initially clean anatase TiO₂(101) after adsorption of 7.8 HF/nm², reaction HF(g) → HF(surface, split or whole), 1.16 nm² cell; RPBE//r2SCAN+rVV10 (remark: not checked against measurements; a rebuilt layer, which a real surface needn't reach); average reaction energy from zero to this coverage: -0.74 eV; mean energy change of the reaction on going from 5.2 nm⁻² to this coverage: -0.66 eV
Si(001) surface with a 2×1 surface unit cell and H termination, reaction SnH4(g) + H* → SnH3* + H2(g) (exchange with a surface group; the molecule's Sn atom gives one of its own H atoms to the leaving group, and takes the surface's) at a surface Si atom, 2.36 nm² cell; ωB97M-V//r2SCAN+rVV10 with a CCSD(T) cluster correction (remark: not checked against measurements); transition-state energy relative to the adsorbed state: 2.18 eV; ETS relative to separated reactants: 1.87 eV; barrier for the back reaction of the adsorbed products: 2.40 eV; ΔE‡_overall, largest rise from any state to a subsequent one, desorption step included: 2.18 eV
gas-phase reaction PtMe2(cod) + H2O → PtMe(OH)(cod) + CH4, cod: 1,5-cyclooctadiene; CCSD(T)//PBE0-D3(BJ) (remark: not checked against measurements; the barrier from the reactants' complex may be much higher); ΔH‡ (298 K), one step, relative to separated reactants: 134.4 kJ/mol
pseudomorphic Zn on Pd(110); rev-vdW-DF2 (remark: the same calculation in r2SCAN+rVV10 missed its lab check on wetting); incremental formation energy per atom of layer 1 vs. unstrained bulk metal (negative values indicate wetting): -1.49 eV; layer-resolved formation energy per atom, ML 2, relative to unstrained bulk metal: 0.07 eV; layer-resolved formation energy per atom, ML 3, relative to unstrained bulk metal: -0.15 eV; change in surface energy on adding the first monolayer, relative to the bulk metal: -2.20 J/m^2; energy released per atom on forming the first monolayer from free gas-phase atoms (positive if exothermic): 2.59 eV; first-monolayer subsurface energy relative to the surface overlayer, per atom (negative if burial is favoured): 0.17 eV
amorphous 2:1:1 indium-gallium-zinc oxide, nearest metal to an H on metal at an O vacancy holding one H (charge -1; with two electrons trapped on metals); LAK ΔSCF on r2SCAN geometries (remark: not checked against measurements; a learned potential made the glass; without the cell's charged background, about 0.2 eV higher per unit of positive charge; most sites may ionize in a larger cell; some sites include a lasting rearrangement of the glass; most sites are probably less stable than at charge +1); ΔEB(In 3d) relative to the In average in the defect-free film (mean of 4 sites where the atom is In): -0.04 eV; ΔEB(In 3d) relative to the In average in the defect-free film (minimum of 4 In sites): -0.33 eV; highest indium 3d binding-energy shift among the 4 sites occupied by indium, with that element's mean in the defect-free film taken as zero: 0.15 eV; ΔEB(Zn 2p) relative to the Zn average in the defect-free film (mean of 6 sites where the atom is Zn): 0.15 eV; ΔEB(Zn 2p) relative to the Zn average in the defect-free film (minimum of 6 Zn sites): -0.12 eV; highest zinc 2p binding-energy shift among the 6 sites occupied by zinc, with that element's mean in the defect-free film taken as zero: 0.29 eV
gaseous InF(OH)2, name: fluorodihydroxoindium; binary-encounter-Bethe (BEB) theory on Hartree-Fock orbitals with an ωB97M-V threshold (remark: not checked against measurements); rate coefficient for ionization by electron impact (Maxwell–Boltzmann distribution, k_BT_e = 2 eV): 5e-17 m³/s; rate coefficient for ionization by electron impact (Maxwell–Boltzmann distribution, k_BT_e = 3 eV): 6.1e-16 m³/s; rate coefficient for ionization by electron impact (Maxwell–Boltzmann distribution, k_BT_e = 5 eV): 5.6e-15 m³/s; rate coefficient for ionization by electron impact (Maxwell–Boltzmann distribution, k_BT_e = 10 eV): 3.8e-14 m³/s
w-AlN:Sc with Sc at 25% of cation sites, (0001) film at +2% biaxial strain, one quasi-random Al36Sc12N48 cell, single domain; GGA-PBEsol (remark: not checked against measurements); stress-form piezoelectric constant (e33): 3.10 C/m²; stress-form piezoelectric constant (e31): -0.71 C/m²; stress-form piezoelectric constant (e15): -0.15 C/m²; effective piezoelectric stress coefficient e31,f of a clamped film: -2.97 C/m²
ScSi in Cmcm, orthorhombic, (111) surface, outer planes as cut: Sc/Sc/Si/Si at depths of 0.0/0.6/0.7/2.5 Å, axes: 4.0 × 9.9 × 3.7 Å; r2SCAN+rVV10//rev-vdW-DF2 (remark: not checked against measurements); work function φ: 3.0 eV
Mo(C₂H₄)Cl₃ adsorbed on the Mo(110) surface; rev-vdW-DF2; Bader net charge Q_ads: -1.87 e; adsorbate-induced work function change, one adsorbate per 1.12 nm²: -0.44 eV; wavenumber of the stiffest harmonic adsorbate mode: 2975 cm-1
the gas-phase dissociative ionization e⁻ + GeMe(NH2)2 → Ge(NH2)2 + CH3⁺ + 2 e⁻; PBE0-D3(BJ)//ωB97X-D3(BJ) (remark: not checked against measurements); reaction threshold energy from thermochemistry at 0 K: 11.09 eV
single gas-phase pair of neutral In and Ir atoms, lowest electronic state found, spin-unrestricted; scalar-relativistic r2SCAN; net number of unpaired spins at a separation of 0.4 Å: 2; net number of unpaired spins at a separation of 0.6 Å: 0.00; net number of unpaired spins at a separation of 0.7 Å: 0.00; net number of unpaired spins at a separation of 0.8 Å: 0.00; net number of unpaired spins at a separation of 0.9 Å: 0.00; net number of unpaired spins at a separation of 1 Å: 0.00
amorphous In-Ga-Zn oxide (In:Ga:Zn = 3:1:2), O atom (bonded to 1 In, 1 Ga and 2 Zn at 1.85 to 2.25 Å), defect-free, quenched sample 3; r2SCAN with semicore states (remark: such values missed their lab check; a learned potential made the glass); oxygen-17 quadrupolar coupling C_Q: -2.79 MHz
Ta-site Ag in amorphous TaC, mean over sites; r²SCAN (remark: not checked against measurements; a learned potential made the glass; some hops differ from the host atom's; some hops don't start from their lowest state; sites were chosen for an easy hop of the host's atom); binding energy to a neighboring Ta vacancy (positive = attractive): 0.30 eV
a-Si₃N₄ slab terminated by NH₂ (4.3 nm⁻²) and NH (4.3 nm⁻²), dichlorobis(cyclopentadienyl)hafnium adsorbed on a full inhibitor layer of acetic acid (bound by AcOH + NH2* → C2H3O2* + NH3; 4.3 per nm²), 1.16 nm² cell; transition-state theory on optB88-vdW//r2SCAN+rVV10 (remark: not checked against measurements; one patch of a glass that a learned potential made; the slab has a lower form; with estimated vibrations); molecular desorption activation energy from the local Arrhenius slope at 250 °C: 1.01 eV; log10 of the molecular desorption rate constant in s⁻¹ at 150 °C: 5.6; log10 of the molecular desorption rate constant in s⁻¹ at 250 °C: 7.9; log10 of the molecular desorption rate constant in s⁻¹ at 350 °C: 9.5
*CH₂CH → *C₂H₂ + *H on TaSi₂(101̄2) (Si-terminated); rev-vdW-DF2 (remark: this method missed its lab check); intrinsic activation energy of the surface step, from the adsorbed reactant: 0.63 eV
AuAl(101̄) surface Au vacancy (P21/m, Al/Au-terminated), ideal cut, lowest-energy termination, cell with β = 92°; r²SCAN (remark: not checked against measurements; a lower path may exist; this ideal face wouldn't be stable in equilibrium); Vineyard prefactor for hopping along [010]: 110 THz; TS imaginary frequency, magnitude, [010] direction: 0.6 THz
methylated a-SiO₂ slab modeling SiOCH, bearing 2.8 Si-CH₃ groups and 1.4 OH groups per nm², reaction O-H* + HfCl4 → O-HfCl3* + HCl, 1.45 nm² cell; ωB97M-V//r2SCAN+rVV10 (remark: r2SCAN+rVV10 missed its lab check on barriers; one patch of a glass that a learned potential made; the slab may have a lower form); ΔE‡ (from the adsorbed state): 0.88 eV; ETS relative to the separated reactants: -0.22 eV
reaction Ru(EtCp)(dmpd)* → Ru(EtCp)* + dmpd* on Ru(10-15), dmpd: 2,4-dimethylpentadienyl; RPBE//rev-vdW-DF2 (remark: this method puts whole depositions too far uphill); reaction energy for separately adsorbed reactants and products: -2.02 eV
surface Si vacancy on Hf/Si-terminated HfSi(110) (FeB structure), ideal cut; RPBE + transition-state theory with r2SCAN vibrations (remark: the same calculation in r2SCAN missed its lab check on pure metals' adatoms; a lower path may exist; uses lower magnetic states in which it wasn't relaxed; another, rearranged cut of this plane is lower; this ideal face wouldn't be stable in equilibrium); log10 D_defect (cm²/s) at 300 °C, ⊥ [001]: -21.6; log₁₀ δD (surface mass transport, cm³/s, 100 °C, across [001], stoichiometric): -68.8; log₁₀ δD (surface mass transport, cm³/s, 300 °C, across [001], stoichiometric): -47.5; log₁₀ δD (surface mass transport, cm³/s, 400 °C, across [001], stoichiometric): -41.6
SiH₂OC(CH₃)(CHC(CH₃)(O))* → SiHOC(CH₃)(CHC(CH₃)(O))* + H* on Co/Si-terminated CoSi(100); r2SCAN+rVV10//rev-vdW-DF2 (remark: not checked against measurements; the slab's lower magnetic state isn't used); reaction energy for separately adsorbed reactants and products: 0.51 eV
a 5-atom Pt cluster on Cu(111), lowest form found, unreacted with the surface; RPBE (remark: the same calculation in r2SCAN+rVV10 missed its lab check; a larger cell may hold a lower, longer shape); binding energy per atom relative to isolated adatoms (positive = bound): 0.43 eV; energy required to detach a single atom from the cluster onto the bare surface as an isolated adatom: 0.74 eV; E_form per atom (vs. bulk metal): 0.57 eV; per-atom atomisation energy of the adsorbed cluster into gas-phase atoms, leaving the clean slab: 4.26 eV; dissociation energy into adsorbed 3-atom and 2-atom clusters: 0.73 eV
F on S's site beside a vacancy of S across the layer in free-standing monolayer 2H-MoS2; HSE; stable defect charge q (EF = midgap): 0.00 e; most positive stable charge state: 1 e; lower end of the range of stable charges: -1 e
amorphous 1:1:4 indium-gallium-zinc oxide, H atom (neighbours Zn at 1.65 Å (which has 3 O), Zn at 1.76 Å (3 O); nearest O at 2.75 and 2.88 Å) at an O vacancy holding two H (charge 0; as two H on metals; the missing O was bonded to 4 Zn; nearest metals Zn at 1.9 Å, Zn at 2.0 Å, Zn at 2.1 Å, Zn at 2.1 Å and Zn at 3.7 Å); LAK on r2SCAN geometries (remark: such values missed their lab check, which had only other elements; a learned potential made the glass; includes a lasting rearrangement of the glass); ²H quadrupole coupling C_Q (eQV_zz/h): 0.072 MHz; asymmetry parameter η of the electric field gradient tensor: 0.18
a regular Al-O bond near the interface of amorphous Al2O3 on amorphous SiO2, 0.6 Å into the amorphous Al2O3 from interface 1, total charge 0, reaction: Al-O + H2O → Al-OH + H-O; r2SCAN+rVV10 (remark: one path at one site in one model; the bonds that change differ from those named; an end point may not be fully relaxed; more than one step, with one saddle converged; the path dips below its end; not checked against measurements); reverse reaction barrier: 0.16 eV
electron-impact fragmentation of CF₂ClBr gas into the cation CFClBr⁺ and the atomic anion F⁻; CCSD(T)//ωB97X-D3(BJ) (remark: not checked against measurements); reaction threshold energy from thermochemistry at 0 K: 9.62 eV
aqueous-phase [Ru(OH)₄(H₂O)₂], octahedral, triplet; ωB97M-V/SMD//B3LYP-D4 with no outer waters; IAO partial charge of Ru: 1.66 e; average IAO charge per hydroxide ligand: -0.50 e; average intrinsic atomic orbital (IAO) charge per coordinated water molecule: 0.17 e; IAO partial charge of the most positively charged hydrogen atom: 0.441 e; net spin population (α − β) on Ru: 1.62
amorphous 5:1:6 indium-gallium-zinc oxide, O atom (neighbours Ga at 1.84 Å (which has 4 O), Zn at 1.95 Å (3 O), In at 2.10 Å (5 O); 2.49 Å from the defect) at an O vacancy holding two H (charge +1; as two H on metals; the missing O was bonded to 4 Zn; nearest metals Zn at 1.8 Å, Zn at 1.9 Å, Zn at 1.9 Å, Zn at 2.1 Å and Ga at 3.5 Å); LAK on r2SCAN geometries (remark: a learned potential made the glass; the structure isn't a minimum in HSE06; this form is never the stable one in HSE06); isotropic hyperfine interaction constant of the ¹⁷O nucleus: -14.5 MHz; ¹⁷O HFC tensor principal value of least magnitude: -8.6 MHz; intermediate-magnitude principal value of the ¹⁷O hyperfine tensor: -8.7 MHz; largest-magnitude principal value of the ¹⁷O hyperfine tensor: -26.1 MHz
Si–N bond scission by N(CH₃)₄⁺/OH⁻ in water for the Si(NH₂)₃-NHSiH₃ cluster model of silicon nitride, 3 further explicit waters, etchant at 1 mol/L, its parts already together, associative path; ωB97M-V/SMD//B3LYP-D4 (remark: this method missed its lab check); ΔG(INT4) vs. separated reactants (adduct, 25 °C): 53.4 kJ/mol; Gibbs free energy at 25 °C of the fifth transition structure (breaking Si–N bond) referenced to the infinitely separated reactants: 59.4 kJ/mol; G_rel of the product complex (25 °C, reference: infinitely separated reactants): -22.7 kJ/mol
polar orthorhombic (Pca21) ZrO₂ with Ga on 3.12% of the cation sites and F on 1.56% of the anion sites, stress-free, one quasi-random Zr31GaO63F cell; r²SCAN (remark: not checked against measurements); theoretical band-gap energy (counting any defect levels): 4.4 eV
gaseous AsH2(NEt2), name: (diethylamino)arsine; ωB97X-D3(BJ); length of the shortest bond between central As and ligand H: 1.519 Å; center-to-ligand d_max(As–H): 1.535 Å; As-N internuclear distance: 1.844 Å; H–As–H angle: 92 degrees; minimum bond angle θ(H–As–N): 98 degrees; maximum H-As-N angle: 100 degrees
ZnO, La_Zn, charge +1, no free-carrier scattering, 1e20 defects/cm³; PBEsol (partly with r2SCAN force constants) + T-matrix and Boltzmann transport (remark: the same calculation in r2SCAN missed its lab check on dopants that give free carriers; the longest shear waves are probably too slow); mean phonon-defect scattering rate τ⁻¹ at 0.5 THz from the mass perturbation VM alone: 0.017 ns⁻¹; mean phonon-defect scattering rate τ⁻¹ at 1 THz from the mass perturbation VM alone: 0.31 ns⁻¹
Mo on an outer site of N in free-standing monolayer MoSi2N4; rev-vdW-DF2 (remark: such values missed their lab check); acceptor ionization energy (0/-): 1.62 eV; Ec − ε(0/-): 0.15 eV; Fermi-level position of the 0/-1 charge-state transition, with the vacuum level as zero: -3.96 eV